DFT results

crystal  system  method  remark  result
wurtzite zinc monoxide  H–vacancy complex (H(i)–V(Zn)), charge -1, Cs symmetry, local vibrational mode: the 2nd highest of 5 found about its light atoms, a bend or wag of H across its bond to O  r²SCAN  further local modes may be missing  harmonic vibrational frequency 877 1/cm; harmonic frequency with the defect's H replaced by D 654 1/cm; ¹⁸O-labelled mode wavenumber in the harmonic approximation (label replacing one ¹⁶O at 0.98 Å from the H of the defect) 874 1/cm
the gas-phase silylation AlH(CH3)2 + SiH2Cl2 → Al(SiHCl2)(CH3)2 + H2  -  ωB97M-V//ωB97X-D3(BJ)  not checked against measurements  enthalpy of reaction at 298 K 11.7 kJ/mol; reaction Gibbs free energy (T = 100 °C, p = 1 bar) 21.0 kJ/mol; reaction Gibbs free energy (T = 200 °C, p = 1 bar) 24.1 kJ/mol; reaction Gibbs free energy (T = 300 °C, p = 1 bar) 27.1 kJ/mol; reaction Gibbs free energy (T = 400 °C, p = 1 bar) 29.9 kJ/mol
a-Ga-Zn-O (cation ratio Ga:Zn = 5:1)  O atom (bonded to 3 Ga; 3.00 Å from the defect) at interstitial H (charge -1; as a hydroxyl; nearest metals Ga at 2.5 Å, Ga at 2.6 Å, Ga at 2.6 Å, Ga at 2.7 Å and Ga at 2.8 Å)  r²SCAN  not checked against measurements; a learned potential made the glass; metals trap two of the electrons, and in HSE06 such forms are almost never as stable as charge +1; without the cell's charged background, about 0.2 eV higher per unit of positive charge; with the core hole its sign may differ  initial-state contribution to the O 1s binding energy shift from the average over O atoms in the defect-free film 0.92 eV; initial-state chemical shift of the O 1s XPS binding energy from the same atom's defect-free value 0.34 eV
amorphous InGaZnO4 surface with an OH density of 6.9 nm⁻²  butanethiol adsorbed, supercell area of 1.16 nm²  r2SCAN+rVV10  one patch of a glass that a learned potential made; the slab has a lower form  μ_cell(after adsorption) − μ_cell(before adsorption), positive for the positive end outward 0.19 e Å; ZPE correction to E_ads 0.05 eV; entropy change upon adsorption within the harmonic approximation, T = 250 °C, p = 1 bar -189 J/(mol K)
bare Cu(111) surface  reaction Hf(NMe2)4 → Hf(NMe2)3* + NMe2* (Hf(NMe2)4 = tetrakis(dimethylamido)hafnium) at a full inhibitor layer of butyl(dimethylamino)dimethylsilane (bound by SiMe2(nBu)(NMe2) → SiC8H20N* + ½ H2; 1.3 per nm²), 1.48 nm² slab cell, gas phase at 10 Pa  transition-state theory on r2SCAN+rVV10  not checked against measurements; an unconfirmed saddle; the inhibitors move aside, over an unknown barrier; with estimated vibrations  log10 of the forward prefactor in s⁻¹ at 250 °C, with the adsorbed state as the initial state 9.9; lg(k/s⁻¹) for the reaction starting from the adsorbed state, 250 °C -1.1
AlCpI adsorbed on Al/Co-terminated CoAl(110)  -  RPBE//rev-vdW-DF2  the same calculation in rev-vdW-DF2 missed its lab check  formation energy taking Al(s), CH4(g), HI(g) and H2(g) as the reference states 4.06 eV
rocksalt magnesium monoxide  N substituting for O (NO), charge +1, spin 1, about D3d symmetry, nucleus: N with 6 Mg at 2.22 Å, part of the defect and with the most spin  r2SCAN on HSE06 geometries  in a test radical the isotropic part was over 25% off the all-electron value  ¹⁴N Fermi contact hyperfine constant 30.3 MHz; ¹⁴N anisotropic hyperfine constant b (A∥ = a + 2b) -17.8 MHz
SiH2Br2 adsorbed on the Mo(321) surface  -  detailed balance with unit sticking on optB88-vdW//rev-vdW-DF2  the same calculation in rev-vdW-DF2 missed its lab check on binding energies; some starts fell apart, so it may be short-lived  log10(k_des/s⁻¹) at 200 °C 5.5; log10(k_des/s⁻¹) at 300 °C 7.3; log10(k_des/s⁻¹) at 400 °C 8.5
initially clean α-Al2O3(0001) surface with 2.9 O atoms per nm² each replaced by 2 F  cell area 1.37 nm²  r2SCAN+rVV10  -  N_broken (back bonds, per cell) 0.0
wurtzite gallium mononitride  Ga–B complex (Ga(i)–B(Ga)), charge +1, atom: Ga with 1 B at 1.93 Å and 3 N at 1.93 Å, 1.9 Å from the defect  r²SCAN  -  QTAIM atomic charge of Ga in the ground state 1.43 e; change in Ga Bader charge relative to the perfect crystal -0.18 e
the reaction CHC* → CH* + C* on Al/Rh-terminated RhAl(110)  -  RPBE//rev-vdW-DF2  -  E_TS − E_IS, with the adsorbed reactant as initial state 2.22 eV
free pair of neutral antimony and iodine atoms  lowest-energy electronic solution found, vs. two non-interacting atoms  scalar-relativistic r2SCAN  not checked against measurements  interatomic potential at 0.8 Å 777.7 eV; interatomic potential at 0.9 Å 496.0 eV; interatomic potential at 1 Å 317.1 eV; interatomic potential at 1.1 Å 206.3 eV; interatomic potential at 1.2 Å 137.3 eV; interatomic potential at 1.3 Å 93.12 eV
reaction Hacac* → acac* + H* on Al/Ir-terminated IrAl(110)  Hacac: acetylacetone (enol), acac: acetylacetonate  optB88-vdW//rev-vdW-DF2  the same calculation in rev-vdW-DF2 missed its lab check  E_TS − E_IS, with the adsorbed reactant as initial state 0.39 eV; TS energy vs. gas-phase reactant -1.14 eV
C2/m β-Ga2O3 as a free-standing (-201) film of 6 cation layers  ε_∥ = +2% (biaxial), both faces clean, (hkl) in the 12.2 × 3.0 × 5.8 Å setting  one-shot HSE06 on r2SCAN+rVV10 orbitals and geometries  not checked against measurements  γ_surf (mean of both faces, relative to the equally strained crystal) 0.8 J m-2; energy relative to the bulk β (C2/m) phase without strain 221.1 meV per cation; energy of the equally strained crystal that it was cut from relative to the bulk β (C2/m) phase without strain 20.3 meV per cation
interfacial C in the Rh(111)/SiO2(0001) coincidence interface (crystalline SiO2, α-quartz structure, O-terminated)  one solute atom per 0.81 nm², with SiO2 strained -1.5% and -1.5% to fit a 13:4 surface-cell match at 13.9° rotation  r²SCAN  not checked against measurements; an idealized interface, with no sites tried inside the SiO2  segregation energy from interstitial solution in bulk rhodium to the energetically most favourable site (negative if bound) -0.79 eV
free-standing rutile (P42/mnm) SnO2(101) slab with 10 cation layers  zero adsorbate coverage  r2SCAN+rVV10  not checked against measurements  average bond length of 2-fold coordinated surface O 1.99 Å; average Bader charge of surface O_2c -1.20 e; average bond length of 3-fold coordinated surface O 2.13 Å; average Bader charge of surface O_3c -1.26 e